RPBE gives an O vacancy near the Al2O3/As-terminated In0.5Ga0.5As(001) interface (1.8 Å into the amorphous Al2O3 from interface 1, the upper As-terminated (001) face of In0.5Ga0.5As against Al2O3, total charge 0, reaction: the O vacancy + H2 → 2 H on its cations) (remark: one path at one site in one model; not checked against measurements) a forward reaction barrier of 0.16 eV, an E_a,rev of 1.74 eV and a ΔE_rxn of -1.58 eV.
RPBE//r2SCAN+rVV10 gives the ligand transfer F* + SiH4 → H* + SiH3F, which hands H to a top Hf atom (originally bonded to 5 F and 3 O) on fluorinated m-HfO2(-111) with 18.3 F/nm² (1.31 nm² surface cell) (remark: r2SCAN+rVV10 missed its lab check on barriers; the product has a lower form; the starting site has a lower form; the surface is metastable, as it has a lower form) an overall barrier including desorption (largest rise from any state to a later one) of 1.46 eV.
binary-encounter-Bethe (BEB) theory on Hartree-Fock orbitals with an ωB97M-V threshold predicts that gaseous GaH3(NMe3) (name: trihydrido(trimethylamine)gallium) (remark: this method missed its lab check) has a peak total electron-impact ionisation cross-section of 14.4 Å².
r2SCAN on HSE06 geometries gives a substitutional cobalt impurity at the aluminum site (CoAl) in corundum (Al2O3) (charge -1, spin 3/2, about C3 symmetry, nucleus: Co with 6 O at 1.97 to 2.14 Å, part of the defect and with the most spin) an integrated spin magnetization in the atom's Voronoi volume of 2.653 electrons.
ωB97M-V/SMD//B3LYP-D4 gives the second transition state for Si–N bond cleavage in SiF3-N(CH3)2 (SiCN cluster model) by HF in aqueous solution (3 further explicit waters, etchant at 1 mol/L, associative path; at this point: 2 H transfers) a Si-N Wiberg bond order (bond to the leaving group) of 0.67, an IAO atomic charge at the Si centre of 2.00 e and a leaving-nitrogen IAO charge of -0.69 e.
RPBE//rev-vdW-DF2 gives the reaction SiHCl3* → SiCl3* + H* on Si-terminated C54-TiSi2(111) precovered with 3.9 (Cp) per nm² (surface cell area 1.82 nm²) (remark: the layer has a lower arrangement that the search missed; DFT didn't follow the whole path; the saddle is mainly another motion than the bond's breaking; the clean surface's cell may differ in width; the clean surface's value is doubtful; it binds differently on the clean surface) a transition-state energy relative to that on the clean surface, both referenced to the gas phase of 2.06 eV.
HSE06+rVV10 on r2SCAN+rVV10 geometries gives Mn single atom + 2 V_Se2 (adjacent columns) in free-standing 1H-MoSe2 monolayer (remark: not checked against measurements; the path didn't fully converge; assumes that the spin changes freely; leaving the opening costs more) an energy barrier for passing through the monolayer from its lowest-energy site of 0.73 eV.
ωB97M-V/SMD//B3LYP-D4 gives the aqueous cleavage of the Si-Si bond of Si(OH)3-SiH2F (a cluster model of silicon) by HF2⁻ (3 further explicit waters, etchant at 1 mol/L, associative path) (remark: this method missed its lab check) a maximum Gibbs energy rise from the reactants or any minimum to a later transition state at 25 °C of 54.7 kJ/mol, a log10(k_Eyring/s⁻¹) per bond at 25 °C with 1 mol/L etchant of 3.2 and a log_10 of the second-order transition-state theory rate constant per bond in M⁻¹ s⁻¹ (25 °C, dilute limit) of 3.2.
r2SCAN+rVV10 on rev-vdW-DF2 geometries gives an ordered monolayer of the silanetriol C4H12O3Si (O-H* + R-Si(OH)3 → O-Si(OH)2R* + H2O, R = butyl) on 4H-SiC(0001), with one OH on each top Si atom (4.07 molecules per nm², 1 per cell) (remark: this kind of calculation missed its lab check; on the hexagonally stacked one of this polytype's two terraces; such changes were mostly too negative; the silanes aren't cross-linked; the uncoated slab has two close forms, which differ in work function) a work function change upon coating (vacuum level shift, no band bending) of 0.84 eV.
r2SCAN+rVV10 gives an N atom (in a molecule with no bond to the surface; bonded to 2 C and Hf; one of 3 alike) of intact adsorbed HfCp(NMe2)3 on Si3N4(0001) (β phase, NH2: 6.0 nm⁻², NH: 6.0 nm⁻²) (adsorption density 0.67 nm⁻²) a shortest N-C bond distance of 1.44 Å, a longest N–C bond length of 1.45 Å, an internuclear distance of the nitrogen-hafnium bond of 2.03 Å and a height h above the top non-H atom of the adsorbate-free slab of 4.1 Å.
r2SCAN ΔSCF on HSE06 geometries predicts that an N atom (bonded to 3 Si at 1.69 to 1.75 Å; 4.0 Å from the defect's centre; 0.4 Å into the amorphous Si4O5N2 from the interface) at a regular Si-Si bond with added 2 H (charge 0; 1.0 Å into the Si from the interface) in a stack of Si4O5N2/Si(001) (remark: atoms' shifts narrowly missed their lab check; one small model of the interface; a bond of the stack has broken) has a N 1s core-level shift relative to the same atom in the defect-free structure of -0.03 eV.
HSE06 on r2SCAN geometries gives an O atom (bonded to 3 In and 1 Zn at 1.96 to 2.30 Å) in In-Zn-O in the amorphous phase (In:Zn at. ratio 2:1) (undefected host, quenched structure no. 5) (remark: such values missed their lab check; a learned potential made the glass; the sign means little, as η is near 1) a ¹⁷O quadrupolar coupling constant C_Q of 1.81 MHz.
TASK predicts that a near-interface C vacancy, SiO2 on the polar faces of 4H SiC, model no. 3 (1.2 Å from the SiO2/4H-SiC(0001) interface (Si face, interface 1), on the SiC side, site bonded to 4 Si) (remark: one site in one model; not converged with the cell's size; the same calculation in HSE06 missed its lab check) has a -1/-2 trap level above the valence band edge of 4H-SiC of 2.55 eV.
LAK on r2SCAN geometries predicts that Zn-substituted GaP (F-43m, 1.56% Zn occupancy on the Ga site, 3.9×10²⁰ cm⁻³) (without spin-orbit coupling, periodic arrangement of neutral dopant atoms, undoped bulk r2SCAN cell dimensions) (remark: the same calculation in HSE06 missed its lab check) has an optical effective mass of the undoped host at the same hole concentration in the rigid-band approximation of 0.473 m_0 and an unscreened Drude plasma frequency of the pure host with equivalent rigid-band hole doping of 1.06 eV.
rev-vdW-DF2 predicts that interstitial F in the subsurface of Si-terminated tetragonal WSi2(112) (adsorbate density 4.8 F nm⁻² (4/cell), lowest-energy position of the weakest-bound atom for depths from 2.15 to 4.3 Å, remaining adsorbates on the surface) (remark: metastable, as a structure with a displaced host atom lies lower) has a signed vertical distance of F above the clean slab's top atoms of -5.05 Å, a closest fluorine–silicon contact distance of 1.84 Å, a closest fluorine–tungsten contact distance of 2.15 Å, a distance from F to its nearest F neighbor in the adlayer of 7.15 Å and a Bader charge of the fluorine atom of -0.91 e.
r2SCAN on r2SCAN+rVV10 geometries predicts that an N atom (in C8H23N2Si; bonded to 2 C and Si, and to Ga of the surface) of reacted SiH2(NEt2)2 (turned into C8H23N2Si (with H from the slab, on Ga and O)) on amorphous InGaZnO4 with 6.9 OH groups/nm² (adsorption density 0.43 nm⁻²) (remark: one small patch, and a learned potential made the glass; the surface is metastable, as it has a lower form; other products may be lower) has a ground-state QTAIM charge of N of -1.35 e, a Bader charge on core-ionised N, counting the hole's positive charge of -1.25 e and an increase in the adsorbate's Bader electron population with the core hole (an overestimate of the charge transfer) of 0.25.
r2SCAN+rVV10 predicts that the band of the bend of OH bonded to Si (mixed with the Si-O stretch of OH bonded to Si; motion of the slab's own bonds; the 2nd highest in wavenumber of 3 such; one mode per cell) at the reacting site before the step O-H* + O-Si(nPr)Cl2* → (O)2Si(nPr)Cl* + HCl (earlier: Si(nPr)Cl3 binds at O-H and loses Cl as HCl) on amorphous SiO2 with 4.1 OH/nm² (cell area 1.5 nm²) (remark: such values missed their lab check in r2SCAN+rVV10; one small patch, and a learned potential made the glass) has a harmonic wavenumber of 973 1/cm.
r2SCAN+rVV10 gives polar Pca2₁ HfO2 with cation-site fractions of 6.25% La and 6.25% Ta (+2% biaxially strained (001) film, disorder represented by a single Hf28La2Ta2O64 SQS, concerted polarization flip along the tetragonal pathway) (remark: not checked against measurements; the path passes a structure below both polar states; the tetragonal structure is no minimum here, so the path may pass by others) a polarisation switching barrier of 38.6 meV per formula unit.
r2SCAN+rVV10 predicts that a short-circuited metal-ferroelectric-metal capacitor with (001)-oriented Pca21 HfO2 and RuAl(110) electrodes (8 cation planes thick, CsCl-type RuAl strained to fit the film, abrupt single-domain model, polarization counted from cubic fluorite, polarized from bottom to top, with one O moved from the film's outermost layer into the electrode at the bottom interface, one per 79 Å², neutral cell) (remark: not checked against measurements) has a nearest Al distance from the moved O, relaxed geometry of 1.81 Å.
r2SCAN with a full core hole predicts that an O atom (neighbours Ga at 1.88 Å (which has 4 O), Ga at 1.88 Å (4 O), Ga at 2.03 Å (5 O); 3.34 Å from the defect) at an O vacancy (charge 0; the missing O was bonded to 2 Ga and 2 Zn; nearest metals Zn at 2.1 Å, Ga at 2.2 Å, Ga at 2.2 Å, Zn at 2.3 Å and Ga at 3.5 Å) in amorphous Ga-Zn oxide (Ga:Zn = 2:1) (1 eV broadening, energy scale calibrated to ZnO's measured peak) (remark: not checked against measurements; a learned potential made the glass) has an absolute height of the 1st of 2 peaks in the oxygen K-edge absorption spectrum of 1.27 Mb and an O K-edge XAS intensity at the top of peak 2 of 2 (as a cross section) of 0.93 Mb.
r2SCAN gives an ordered alloy with Co on 1 of 8 Ti sites in TiN (Fm-3m) (neutral Ti7CoN8 cell of symmetry Fm-3m, in tension along [100], other stresses relaxed) a d_min(Co–N) at peak stress (neighbor pairs of the unstrained lattice) of 2.1 Å, a max. Co-N interatomic distance at max. stress (zero-strain neighbor list) of 2.58 Å, a d_min(Ti–N) at peak stress (neighbor pairs of the unstrained lattice) of 2.03 Å and a max. Ti-N interatomic distance at max. stress (zero-strain neighbor list) of 2.43 Å.
RPBE//r2SCAN+rVV10 predicts that the reaction O(g) → O(surface) on Ge(111), with one Cl on each top Ge atom, after adsorbing 2.4 O per nm² (1.25 nm² cell) (remark: r2SCAN+rVV10 missed its lab check on metals; a rebuilt layer, which a real surface needn't reach) has an average ΔE of reaction over the coverage range from zero to the present coverage of -4.21 eV.
HSE06 on r2SCAN geometries predicts that an O atom (bonded to 1 Ga and 2 Zn at 1.84 to 1.96 Å) (the lower in coupling of 2 such) in Ga-Zn-O in the amorphous phase (Ga:Zn at. ratio 1:1) (undefected host, quenched structure no. 5) (remark: such values missed their lab check; a learned potential made the glass) has a ¹⁷O quadrupolar coupling constant C_Q of 5.03 MHz.
HSE06 on r2SCAN geometries predicts that an In atom (bonded to 6 O at 2.12 to 2.31 Å) in amorphous mixed oxide of indium, gallium and zinc in the atomic proportions 3:2:1 (undefected host, quenched structure no. 5) (remark: such values missed their lab check, which had only other elements; a learned potential made the glass) has a ¹¹⁵In quadrupole coupling C_Q (eQV_zz/h) of -159 MHz.